Calculated properties

formula  case  functional  remark  result
Mg/Si co-substituted wurtzite Al0.67Sc0.33N with cation-site fractions of 8.33% Mg and 8.33% Si  stress-free, single Al24Sc16Si4Mg4N48 special quasirandom structure, lowest-barrier path found without constraints for polarization reversal in 48 formula units  LDA  not checked against measurements  switching barrier 59.9 meV per formula unit
polar orthorhombic (Pca21) Hf0.5Zr0.5O2 with Sr on 3.12% of the cation sites and compensating vacancies on 1.56% of the O sites  (111) epitaxial film, biaxial strain of +2%, alloy modelled by one Zr16Hf15SrO63 SQS, spatially uniform switching by oxygen transit through the metal planes, via Pbcm  LDA  not checked against measurements  switching barrier 155.4 meV per formula unit; energy of the reversed state relative to the start, with the dopants left in place 0.1 meV per formula unit; spontaneous polarization (half the charge switched along c) 68.1 μC/cm²